Compound & Case & Functional & Remark & Result \\
\hline
α-cristobalite SiO2(101) slab terminated by 4.9 single Si–OH groups per nm² of surface & etch step (*O)3SnF + H2O(g) → (*O)2SnF(OH)···*OH (H2O adding across the Sn-O back bond; Sn in place of the reacting Si atom), 1.63 nm² cell & transition-state theory on HSE06-D3(BJ)//r2SCAN+rVV10 with a ωB97M-V cluster correction & r2SCAN+rVV10 missed its lab check on barriers & log10 of the forward rate per vacant site (s⁻¹) from the gas at a reactant partial pressure of 1 Torr and 250 °C 3.3; log10 of the forward rate per vacant site (s⁻¹) from the gas at a reactant partial pressure of 1 Torr and 600 °C 2.8; log10 of the rate constant in s⁻¹ for passage from the adsorbed state through the TS at 25 °C 1.5; log10 of the rate constant in s⁻¹ for passage from the adsorbed state through the TS at 250 °C 6.5; log10 of the rate constant in s⁻¹ for passage from the adsorbed state through the TS at 600 °C 9.1 \\
hydrogen-passivated silicon (001) surface with 2×1 periodicity & reaction SiH4(g) + H* → SiH3* + H2(g) (exchange with a surface group; the molecule's Si atom gives one of its own H atoms to the leaving group, and takes the surface's) at a surface Si atom, 2.36 nm² cell & transition-state theory on rev-vdW-DF2//r2SCAN+rVV10 & not checked against measurements & log10 of the rate in s⁻¹ per unoccupied site for gas-phase reactant at 1 Torr crossing the barrier at 400 °C -10.3; log10 of the rate in s⁻¹ per unoccupied site for gas-phase reactant at 1 Torr crossing the barrier at 600 °C -6.6; log10 of the rate in s⁻¹ per unoccupied site for gas-phase reactant at 1 Torr crossing the barrier at 800 °C -4.2; log10 of the rate in s⁻¹ per unoccupied site for gas-phase reactant at 1 Torr crossing the barrier at 1000 °C -2.6 \\